Computed values

Formula & Case & Method & Remark & Lower limit of log10 r$_{uptake}$(Ru(0001)) − log10 r$_{uptake}$(SiO$_{2}$) at 150 °C & Lower limit of log10 r$_{uptake}$(Ru(0001)) − log10 r$_{uptake}$(SiO$_{2}$) at 250 °C & Lower limit of log10 r$_{uptake}$(Ru(0001)) − log10 r$_{uptake}$(SiO$_{2}$) at 350 °C & Upper end of the range of log10(rate on Ru(0001) / rate on SiO$_{2}$) for uptake at 150 °C & Upper end of the range of log10(rate on Ru(0001) / rate on SiO$_{2}$) for uptake at 250 °C & Upper end of the range of log10(rate on Ru(0001) / rate on SiO$_{2}$) for uptake at 350 °C \\
\hline
bare Ru(0001) surface relative to amorphous SiO$_{2}$ with 4.1 OH nm⁻² & initial uptake of (1-ethyl-1,4-cyclohexadiene)(ethylbenzene)ruthenium after the inhibitor butanal (100 Pa; a layer with a one-molecule gap in each cell wherever it stays), precursor partial pressure 10 Pa & transition-state theory on rev-vdW-DF2//r2SCAN+rVV10 (no better than guessing on published processes) & this method missed its lab check on sticking probabilities; first steps on ideal surfaces, not a film's selectivity; one patch of a glass that a learned potential made; the limits are for a further step that takes 1 s or no time; the reference surface relaxed to a lower form; the slab has a lower form; this approach missed its lab check on selectivity; uptake on Ru(0001) is rough; uptake on SiO2 is rough & -16.0 & -12.7 & -10.3 & -9.9 & -4.9 & -3.1 \\